First-principles data

r2SCAN predicts that the (100) surface of CaSnO3 (space group Pnma) has a surface energy γ of 1.44 J m⁻².